Calculated properties

β-Si₃N₄(0001) with 6.0 NH₂/nm² and 6.0 NH/nm², band of the antisymmetric C-H stretch of CH3 bonded to C (2 modes per cell) at the reacting site after the step N-H* + Si(nPr)Cl3 → N-Si(nPr)Cl2* + HCl, 1.5 nm² cell / DFT (PBEsol) (remark: the product may have lower forms) / mean length of the stretching bonds: 1.104 Å
otherwise H-covered Si(110), band of the Si-H stretch of SiH bonded to Ge and two Si (one mode per cell) at the reacting site after the step SiH2Cl2(g) → SiH2Cl* + Cl* (at two bonded surface atoms (bare Ge and bare Ge)), 1.3 nm² cell / DFT (PBEsol) (remark: the product may have lower forms) / mean length of the stretching bonds: 1.505 Å
amorphous SiO₂ surface model (OH coverage = 4.1 nm⁻²), band of the symmetric C-H stretch of CH3 bonded to N (4 modes per cell) at the reacting site before the step O-H* + O-Hf(C5H5)(NMe2)2* → (O)2Hf(C5H5)(NMe2)* + HNMe2 (earlier: HfCp(NMe2)3 binds at O-H and loses NMe2 as HNMe2), 1.5 nm² cell / rev-vdW-DF2 (remark: one small patch, and a learned potential made the glass) / mean length of the stretching bonds: 1.109 Å